Calculated properties

Bi4Sb2Se9 (C2/m) was studied in PET-MAD-S 1.6+D3(BJ) (machine-learned potential), where its Voigt–Reuss–Hill shear modulus equals 14.59 GPa, its Hill Young's modulus EH equals 38.03 GPa, its maximum zone-centre vibrational frequency of the computational cell equals 193.7 cm⁻¹, its mixing enthalpy with respect to P-3m1 Bi2Se3 and P-3m1 Sb2Se3 equals -2.883 meV atom⁻¹ and its VRH Poisson's ratio equals 0.303.

Within hybrid DFT (HSE06), a (100) slab of yttrium cobalt silicide (YCoSi) (P4/nmm) (7.8 Å film) is found to have a mean density of states in a window of roughly ±0.2 eV centred on EF of 0.312 states/eV per atom.

Within PET-MAD-S 1.6 (machine-learned potential), the (100) Zn4STe3 surface (I-42m) (5.9 Å film) is found to have a specific surface energy of 0.28 J m-2.

In3Ga3SeTe5 (Cm) was studied in PET-OMAD-S+D3(BJ) (machine-learned potential), where its bulk modulus B0 equals 28 GPa.

Nb_Ti in Ti-Ir compound TiIr3 (P6_3/mmc) (1 in 6) was studied in AM05 (remark: doubtful: it includes the strain energy of another functional's geometry), where its substitution energy E_sub equals 0.25 eV.

K2Sc2As2O (I4/mmm) was studied in hybrid DFT (HSE06), where its computed max. energy gap near EF equals 0.598 eV and its computed gap between the highest occupied and lowest unoccupied levels equals 0.598 eV.

Ba_La in La-Pt-Ga-Al compound La2Pt3Ga4Al (P-4m2) (1 in 8) was studied in optPBE-vdW (remark: doubtful: it includes the strain energy of another functional's geometry), where its substitution energy E_sub equals 0.94 eV.

Within hybrid DFT (HSE06), the (110) surface of MgPt5Zn4 (P4/mmm) (8.1 Å film) is found to have a work function Φ of 4.41 eV.

Within r²SCAN+SOC, V_Nb (q = 0) in potassium barium niobium oxide (KBa3Nb4O12) (P4/mmm) (40-atom cell) is found to have a mean density of states in a window of roughly ±0.4 eV centred on EF of 0.104 states/eV per atom.

A (100) slab of yttrium palladium silicide (YPd2Si) (Pnma) (7.3 Å film) was studied in DFT (PBEsol), where its work function Φ equals 4.63 eV.

Within MS-B86bl, a (010) slab of Ta-Nb-Mo compound TaNb2Mo3 (Amm2) (4.8 Å film) (remark: doubtful: it includes the strain energy of another functional's geometry) is found to have a specific surface energy of 3.06 J m-2.

Within DFT (PBEsol), V_O (q = 0) (site 4 of 4) in calcium magnesium titanium oxide (CaMg2Ti2O7) (Imm2) (24-atom cell, from the pure elements) is found to have a ΔEf of 5.50 eV.